Simulation summary

## CuZr₂Hf (P4/mmm)
PET-OMat-S (machine-learned potential) results
volume: 20.0 Å³ per atom

## RbLiHgSe2 (I-4m2)
DFT (LDA) results
elastic Debye temperature: 196.7 K

## ZnNiY₂ (P2₁/m)
DFT-HSE06 results
remark: doubtful: it includes the strain energy of another functional's geometry
formation energy: -0.37 eV per atom

## Ga₂AgCuS₃Te (Cm)
rMS-RPBEl results
remark: doubtful: it includes the strain energy of another functional's geometry
formation energy: -0.34 eV per atom

## CsVSe2 (C2/c), no spin
AM05 results
density of states within about 0.4 eV of the Fermi level: 0.681 states/eV per atom

## Cd₄OTe₃ (P3m1)
SevenNet-0 (machine-learned potential) results
lowest optical phonon at the zone centre (negative if imaginary): -87.98 cm⁻¹

## rhombohedral MoLu₆O₁₂
DFT-HSE06 results
elastic constant C33: 286.4 GPa
elastic constant C44: 82.02 GPa
Poisson's ratio (Hill average): 0.308
longitudinal speed of sound in a polycrystal: 5.283 km/s
transverse speed of sound in a polycrystal: 2.781 km/s
elastic Debye temperature: 395.6 K

## BiCu₂In₂Sb (P4̄m2), at 4 gigapascals
DFT (LDA) results
volume: 20.9 Å³ per atom